compound  symmetry  case  theory  remark  ΔE$_{f}$ [eV]
elemental silicon-XII  -  neutral native Si interstitial, 32 atoms per supercell, pure elements as reference  CHGNet 0.3.0 (machine-learned potential)  -  0.7
C$_{6}$Si$_{5}$Sn  P3m1  neutral antisite Si on the C sublattice (site 5 of 6), 36 atoms per supercell, pure elements as reference  revPBE  doubtful: it includes the strain energy of another functional's geometry  2.5